Computed values

1. (21-31)-oriented trifluoramine oxide surface in R3m: r²SCAN+rVV10 surface energy per unit area 0.07 J/m²
2. CuHg2GaTe4 in Pmn21: r²SCAN+rVV10 G 19 GPa, Young's modulus 49 GPa
3. Al4Zn4MgCaGe4 in P3m1: r²SCAN volumetric mass density 4.35 g cm⁻³, E_compound − E_competing phases 23 meV atom⁻¹, cohesive energy (E_coh) 3.03 eV per atom, total DOS at the Fermi energy 0.11 per eV per atom
4. Ga4Co5Fe in P4/mmm: r²SCAN formation energy from the elements -0.20 eV per atom